Simulation summary

K$_{4}$OBr$_{2}$ (I4/mmm), +3% uniaxial strain along [110], other dimensions held / PBEsol / electron effective mass 0.39 m0
FeCoB$_{2}$ (Amm2), +2% biaxial strain in the (100) plane / PBEsol (remark: doubtful: a reported test of magnetic order or of stability may not show what is said of it) / net magnetic moment μ 0.2 μ_B/atom
Pb$_{2}$SnS$_{2}$Te (P3m1) / PET-MAD-S 1.6 (machine-learned potential) / bulk modulus B 49 GPa
Ag$_{2}$CoSnS$_{4}$ (I$\bar{4}$), +1% biaxial strain in the (001) plane, other dimensions held / MACE-MPA-0 (machine-learned potential) / E$_{strain}$ 1.533 meV/atom / mean in-plane stress (negative in compression) 1.053 GPa
Ta3WAl12 (Immm) / r2SCAN / unit-cell parameter a 5.406 Å / b lattice parameter 8.435 Å / c 10.82 Å / mass density 7.073 g/cm³ / average nearest-neighbor distance ⟨d$_{NN}$⟩ 2.698 Å / minimum distance from Al to its nearest neighbors 2.683 Å
Fe$_{3}$Rh$_{2}$ (P4/mmm) / HSE06 / theoretical band gap 0.0 eV
Hf$_{5}$Fe$_{4}$Au (P4/mmm), on the lattice of Ti5Fe4Au / HSE06 / average DOS within approximately ±0.2 eV of the Fermi level 0.299 states/eV per atom
FeCu2Ga3 (P4/mmm) / PBEsol / wavenumber of the lowest-lying optical phonon at the Brillouin zone centre (negative if imaginary) 88.34 cm^-1
BaAl$_{2}$SnO$_{6}$ (P4/mmm), at 8 GPa / HSE06 / theoretical band gap 0.7 eV
MnPtAu$_{2}$ (P4/mmm) / PBEsol (remark: not the ground state) / wavenumber of the lowest-lying optical phonon at the Brillouin zone centre (negative if imaginary) 95.59 cm^-1
tungstia (P$\bar{4}$2$_{1}$m) / HSE06@PBE / theoretical E$_{g}$^dir 2.729 eV; vs observed: WO3 (P21/c): smallest direct gap = 3.5 eV (direct optical gap, photoelectrochemical)
Hf$_{4}$Ni$_{4}$TlInSb$_{2}$ (I$\bar{4}$) / r2SCAN (remark: doubtful) / electron effective mass 0.51 m0
strontium orthoplumbate (I4/mmm) / MACE-MPA-0+D3(BJ) (machine-learned potential) / wavenumber of the lowest-lying optical phonon at the Brillouin zone centre (negative if imaginary) -65.78 cm^-1
FeGa$_{2}$Al$_{6}$ (P$\bar{6}$2m), spins parallel / LDA (VWN) / net magnetic moment μ 0.0 μ_B/atom
MgCdHgSe$_{3}$ (C222$_{1}$), on the lattice of MgCdHgS3 / PET-MAD-S 1.6+D3(BJ) (machine-learned potential) / bulk modulus B 57 GPa
Mg$_{2}$AuInS$_{4}$ (Amm2) / r2SCAN (remark: doubtful: it includes the strain energy of another functional's geometry) / energy per atom referenced to the I$\bar{4}$2m atomic arrangement 55.36 meV/atom
Y4BSeS2 (Imma), Imma order with 46% unlike pairs / PBEsol / average DOS within approximately ±0.4 eV of the Fermi level 0.315 states/eV per atom / energy per atom referenced to the Cmmm atomic arrangement 42.92 meV/atom
ordered Hg$_{0.8}$Cd$_{0.2}$Se$_{0.4}$Te$_{0.6}$ (R3m) / MACE-MPA-0 (machine-learned potential) (remark: without LO-TO splitting) / highest Γ-point phonon frequency 152 cm^-1
CrRh$_{6}$Ru (P4/mmm) / PBEsol+DMFT / highest long-lived on-site d-electron moment in the paramagnetic (PM) phase 1.820 μB / maximum short-time (τ = 0) d-shell moment 2.712 μB / m*/m$_{band}$ 1.903
NiCuAsO (P4/nmm) / PET-OMAD-S (machine-learned potential) / bulk modulus B 84 GPa
ordered Ga$_{0.2}$Al$_{0.8}$As (I$\bar{4}$m2) / PET-OMAD-S (machine-learned potential) / ΔE$_{f}$ -0.4 eV/atom
Ag2YAsO4 (P2/m), on the lattice of Na2YAsO4 / HSE06 (remark: doubtful) / theoretical band gap 0.5 eV
PdAu (R$\bar{3}$m) / r2SCAN / unit-cell parameter a 2.850 Å / c 13.86 Å / mass density 15.50 g/cm³ / average nearest-neighbor distance ⟨d$_{NN}$⟩ 2.836 Å
ordered SrMgSi$_{0.5}$Sn$_{0.5}$ (P2$_{1}$/m) / r2SCAN / mass density 3.656 g/cm³ / average nearest-neighbor distance ⟨d$_{NN}$⟩ 3.019 Å / unit-cell parameter a 9.056 Å / b lattice parameter 4.653 Å / c 9.058 Å / angle β between the conventional lattice vectors a and c 118.1 °
LaH2Cl (R-3m) / PET-OMAD-S+D3(BJ) (machine-learned potential) / ΔE$_{f}$ -1.1 eV/atom
Y$_{3}$PdIn$_{5}$ (P$\bar{6}$2m), +1.5% uniaxial strain along [1-100], other dimensions held / HISS / theoretical band gap 0.0 eV
Au$_{4}$Ag$_{3}$ (Immm) / PBEsol / bulk modulus B 151 GPa
BaCaAsH (P6$_{3}$mc), on the lattice of BaCaPH / DD-RSH-CAM / theoretical E$_{g}$^dir 2.707 eV
CoNiSi$_{2}$ (P2$_{1}$), +2.4% biaxial strain in the (010) plane / r2SCAN / E$_{strain}$ 13.46 meV/atom / mean in-plane stress (negative in compression) 8.306 GPa
scandium sesquiselenide (Fddd), +3% uniaxial strain along [001], other dimensions held / LDA / directionally averaged hole effective mass (harmonic mean) 0.337 m0
CsNbCl6 (F-43m) / SCAN (remark: doubtful) / directionally averaged hole effective mass (harmonic mean) 2.137 m0
RbZnInCl$_{6}$ (P312) / LDA / theoretical band gap 3.5 eV